First-principles data

With r2SCAN meta-GGA, we obtain for Mn_i in orthorhombic molybdenum hemicarbide (Pbcn) (remark: not checked against measurements) an E_sol(Mn) vs. bulk Mn of 4.10 eV.
With r2SCAN meta-GGA, we obtain for Cd_i in trigonal tantalum heminitride (P-31m) (remark: not checked against measurements) an E_sol(Cd) vs. bulk Cd of 8.93 eV.
With rev-vdW-DF2 on r²SCAN+rVV10 geometries, we obtain for one H2 molecule in amorphous phase of GeO2 (lowest-energy site in one cell, centered 3.01 Å from the nearest atom of the pristine glass, shortest contact H–O 2.75 Å) (remark: not checked against measurements; a learned potential made the glass) an energy of solution from the gas phase (negative if energetically favourable) of -0.15 eV.
Calculations on Ti_Rh in orthorhombic rhodium monosilicide (Pnma) with optB86b-vdW on r²SCAN geometries (remark: not checked against measurements) yield a Ti impurity formation energy, referenced to bulk Ti and bulk Rh of 0.94 eV.
Calculations on interstitial Re in MoP (P-6m2) with PBEsol on r²SCAN geometries (remark: not checked against measurements) yield an E_sol(Re) vs. bulk Re of 7.64 eV.
Calculations on phosphorus trapped by the silicon vacancy in orthorhombic dinickel silicide (Pnma) (P adjacent to 9 Ni, relative to the defect-free crystal and gas-phase P2, pure Si as reservoir for the removed Si) with PBEsol on rescaled r²SCAN geometries (remark: not checked against measurements) yield a solution energy E_sol excluding zero-point energy of -0.72 eV and a solution energy including r2SCAN zero-point energy of -0.69 eV.